Simulation summary

SiO2(101) (α-cristobalite, OCH3 coverage 4.9 nm⁻²), reaction Ru(tmm)(CO)3 → Ru(tmm)(CO)2* + CO (Ru(tmm)(CO)3 = tricarbonyl(trimethylenemethane)ruthenium), surface cell area 1.63 nm², p = 10 Pa | transition-state theory on optB88-vdW//r2SCAN+rVV10 (remark: r2SCAN+rVV10 missed its lab check on sticking probabilities) | Arrhenius activation energy of the reaction from the adsorbed state (250 °C): 1.73 eV | log10 of the rate constant of the reaction from the adsorbed state in s⁻¹ (250 °C): -3.8 | log10 of the reverse rate constant in s⁻¹ (250 °C): 9.2 | log10 of the reaction probability per collision (250 °C): -15.4
clean ruthenium (0001) surface, reaction Hf(NMe2)4 → C8H23HfN4* + H* (by C-H scission; Hf(NMe2)4 = tetrakis(dimethylamido)hafnium) at a full inhibitor layer of octylphosphonic acid (bound by OctPO3H2 → PC8H18O3* + ½ H2; 5.7 per nm²), surface cell area 1.57 nm², p = 10 Pa | transition-state theory on r2SCAN+rVV10 (remark: not checked against measurements; a structure isn't fully relaxed; a surface atom is drawn up, over an unknown barrier; from a constrained structure, not a true saddle; the final products' energy is unknown; with estimated vibrations) | log10 of the net rate per site in s⁻¹, ignoring competing reactions (150 °C): -116.4 | log10 of the net rate per site in s⁻¹, ignoring competing reactions (250 °C): -95.4 | log10 of the net rate per site in s⁻¹, ignoring competing reactions (350 °C): -81.2
amorphous MoO3 with 4.1 OH/nm² (model of the native oxide on Mo), reaction O-H* + Ru(EtCp)2 → O-Ru(EtCp)* + EtCpH (Ru(EtCp)2 = bis(ethylcyclopentadienyl)ruthenium) at a full inhibitor layer of bis(dimethylamino)dimethylsilane (bound by SiMe2(NMe2)2 + H* → SiC4H12N* + C2H7N; 2.0 per nm²), less one molecule per cell,, surface cell area 1.46 nm², p = 10 Pa | transition-state theory on r2SCAN+rVV10 (remark: not checked against measurements; from a constrained structure, not a true saddle; one patch of a glass that a learned potential made; the adsorbed precursor is ionized, so this holds only at about one per cell; with estimated vibrations) | log10 of the net rate per site in s⁻¹, ignoring competing reactions (150 °C): -12.6 | log10 of the net rate per site in s⁻¹, ignoring competing reactions (250 °C): -10.4 | log10 of the net rate per site in s⁻¹, ignoring competing reactions (350 °C): -8.9
clean copper (111) surface, reaction Ir(MeCp)(chd) → Ir(chd)* + MeCp* (Ir(MeCp)(chd) = (1,3-cyclohexadiene)(methylcyclopentadienyl)iridium), surface cell area 0.88 nm², p = 10 Pa | transition-state theory on rev-vdW-DF2//r2SCAN+rVV10 (remark: this method missed its lab check on sticking probabilities; the product can fall back, so it assumes a further step that takes 1 s) | log10 of the net rate per site in s⁻¹, ignoring competing reactions (150 °C): -3.9 | log10 of the net rate per site in s⁻¹, ignoring competing reactions (250 °C): -4.2 | log10 of the net rate per site in s⁻¹, ignoring competing reactions (350 °C): -5.6 | log10 of the net rate per site in s⁻¹, ignoring competing reactions (450 °C): -6.6
amorphous HfO2 with 6.7 OH/nm², reaction O-H* + HfCl4 → O-HfCl3* + HCl at a full inhibitor layer of methanethiol (bound by MeSH + OH* → CH3S* + H2O; 3.3 per nm²), simulation cell cross-section 1.19 nm² | r2SCAN+rVV10 (remark: one patch of a glass that a learned potential made) | Bader charge of the reacting O atom at the transition state: -1.35 e | Bader charge of the reacting H atom at the transition state: 0.59 e | Bader charge of the reacting Hf atom at the transition state: 2.42 e | Bader charge of the reacting Cl atom at the transition state: -0.66 e
AlN(0001), with NH2 on three in four of the top Al atoms and NH3 on the rest, carrying the product of N-H* + Ru(EtCp)(dmpd) → N-Ru(EtCp)* + Hdmpd, reaction Ru(EtCp)* + H2 → RuH* + EtCpH, 1.00 nm² cell, gas at 10 Pa | transition-state theory on r2SCAN+rVV10 (remark: not checked against measurements; a lower path may exist; a structure isn't fully relaxed; the polar slab has an unscreened field; the precursor's own reaction is doubtful; the product can fall back, so it assumes a further step that takes 1 s; the saddle covers only part of the step; the saddle may be that of another motion) | log10 of the net rate per site in s⁻¹, ignoring competing reactions (150 °C): -22.3 | log10 of the net rate per site in s⁻¹, ignoring competing reactions (250 °C): -20.1 | log10 of the net rate per site in s⁻¹, ignoring competing reactions (350 °C): -17.8 | log10 of the net rate per site in s⁻¹, ignoring competing reactions (450 °C): -14.4
clean rhodium (111) surface, bis(ethylcyclopentadienyl)ruthenium adsorbed, simulation cell cross-section 0.99 nm² | transition-state theory on r2SCAN+rVV10 (remark: crowded by its periodic images; r2SCAN+rVV10's magnetism here may be an artefact; the adsorbed molecule has a nearly broken bond) | Arrhenius activation energy of molecular desorption (250 °C): 2.69 eV | log10 of the prefactor of molecular desorption in s⁻¹ (250 °C): 18.5 | log10 of the rate constant of molecular desorption in s⁻¹ (150 °C): -13.6 | log10 of the rate constant of molecular desorption in s⁻¹ (250 °C): -7.4 | log10 of the rate constant of molecular desorption in s⁻¹ (350 °C): -3.3 | log10 of the rate constant of molecular desorption in s⁻¹ (450 °C): -0.3
Si0.5Ge0.5(100), with OH on each dimer's Si and H on its Ge, on alternate sides of the row, reaction O-H* + MoO2Cl2 → O-MoOCl2(OH)*, 1.22 nm² cell, gas at 10 Pa | transition-state theory on HSE06-D3(BJ)//r2SCAN+rVV10 (remark: r2SCAN+rVV10 missed its lab check on sticking probabilities; a lower, reacted state exists; its electronic state is in doubt; one random arrangement of the alloy; the product can fall back, so it assumes a further step that takes 1 s; with estimated vibrations) | log10 of the net rate per site in s⁻¹, ignoring competing reactions (150 °C): -3.0 | log10 of the net rate per site in s⁻¹, ignoring competing reactions (250 °C): -5.0 | log10 of the net rate per site in s⁻¹, ignoring competing reactions (350 °C): -6.5 | log10 of the net rate per site in s⁻¹, ignoring competing reactions (450 °C): -7.5
amorphous Ta2O5 with 4.7 OH per nm², carrying the product of O-H* + Mo(C6H6)2 → O-Mo(C6H6)(C6H6·H)*, reaction Mo(C6H6)(C6H6·H)* + H2 → MoH(C6H6)(C6H6·H)* + H* (with that H on an atom that held the fragment), 1.27 nm² cell | ωB97M-V//r2SCAN+rVV10 (remark: not checked against measurements; a product has no bond to the surface, and might desorb; one patch of a glass that a learned potential made; other bonds change too; the slab has a lower form) | reaction energy (from the separated reactants to the adsorbed products): -0.02 eV
clean molybdenum (110) surface, reaction [C6H5N]H* + InCp → [C6H5N]In* + CpH (InCp = (cyclopentadienyl)indium) at a full inhibitor layer of aniline (bound by aniline → C6H6N* + ½ H2; 2.6 per nm²), simulation cell cross-section 1.54 nm² | optB88-vdW//r2SCAN+rVV10 (remark: not checked against measurements) | reaction energy (from the separated reactants to the adsorbed products): 0.26 eV | reaction energy (from the separated reactants to the separated products): 0.84 eV
clean TiSi2(001) with the C54 structure, reaction [C4H9O3P]H* + Hf(NMe2)4 → [C4H9O3P]Hf(NMe2)3* + HNMe2 (Hf(NMe2)4 = tetrakis(dimethylamido)hafnium) at a full inhibitor layer of butylphosphonic acid (bound by BuPO3H2 → PC4H10O3* + H*; 3.8 per nm²), less one molecule per cell,, surface cell area 1.57 nm², p = 10 Pa | transition-state theory on r2SCAN+rVV10 (remark: not checked against measurements; a chelated product may be lower; from a constrained structure, not a true saddle; the slab has a lower form; the true top may be higher; with estimated vibrations) | log10 of the net rate per site in s⁻¹, ignoring competing reactions (150 °C): 0.3 | log10 of the net rate per site in s⁻¹, ignoring competing reactions (250 °C): -1.1 | log10 of the net rate per site in s⁻¹, ignoring competing reactions (350 °C): -2.1
clean (100)-oriented TiN surface, reaction HfCl4 → HfCl3* + Cl* at a full inhibitor layer of acetylacetone (enol) (bound by Hacac → C5H7O2* + ½ H2; 3.4 per nm²), simulation cell cross-section 1.78 nm² | rev-vdW-DF2//r2SCAN+rVV10 (remark: not checked against measurements; from a constrained structure, not a true saddle; the top may be a constrained point on the way into the layer) | transition-state energy (relative to the separated reactants): 0.63 eV | shift of the transition-state energy by the inhibitor (inhibited less uninhibited surface, each at its best site): 2.29 eV
amorphous Al2O3 with 7.2 OH/nm², reaction MoCl5 → MoCl4* + Cl* at a full inhibitor layer of FC6H4NH2 (bound by FC6H4NH2 + OH* → C6H5NF* + H2O; 3.6 per nm²), simulation cell cross-section 1.11 nm² | HSE06-D3(BJ)//r2SCAN+rVV10 (remark: not checked against measurements; an unconfirmed saddle; one patch of a glass that a learned potential made; the slab has a lower form) | transition-state energy (relative to the separated reactants): -0.13 eV | shift of the transition-state energy by the inhibitor (inhibited less uninhibited surface, each at its best site): 1.83 eV
bare NiSi(010), in the setting Pnma, whose b is the shortest axis, reaction Ru(EtCp)2 → Ru(EtCp)* + EtCp* (Ru(EtCp)2 = bis(ethylcyclopentadienyl)ruthenium) at a full inhibitor layer of butanethiol (bound by BuSH → C4H9S* + H*; 4.4 per nm²), less one molecule per cell,, 1.13 nm² cell, gas at 10 Pa | transition-state theory on optB88-vdW//r2SCAN+rVV10 (remark: not checked against measurements; from a constrained structure, not a true saddle; the final products' energy is unknown; the reference layer relaxed to a lower form; the slab has a lower form; with estimated vibrations) | log10 of the net rate per site in s⁻¹, ignoring competing reactions (150 °C): -43.5 | log10 of the net rate per site in s⁻¹, ignoring competing reactions (250 °C): -35.5 | log10 of the net rate per site in s⁻¹, ignoring competing reactions (350 °C): -30.0
amorphous WO3 with 4.1 OH per nm² (a model of tungsten's native oxide), carrying the product of O-H* + Ru(dmbd)(CO)3 → O-Ru(CO)3(dmbd·H)*, reaction Ru(CO)3(dmbd·H)* + H2 → RuH(CO)3(dmbd·H)* + H* (with that H on an atom that held the fragment), simulation cell cross-section 1.46 nm² | HSE06-D3(BJ)//r2SCAN+rVV10 (remark: not checked against measurements; an unconfirmed saddle; one patch of a glass that a learned potential made) | activation barrier (from the adsorbed state): 1.11 eV | transition-state energy (relative to the separated reactants): 0.95 eV
monoclinic ZrO2(-111), hydroxylated (4.5 bridging OH per nm²), reaction Ru(acac)3 → Ru(acac)2* + acac* (Ru(acac)3 = tris(acetylacetonato)ruthenium), simulation cell cross-section 1.33 nm² | optB88-vdW//r2SCAN+rVV10 (remark: not checked against measurements) | reaction energy (from the separated reactants to the adsorbed products): -1.99 eV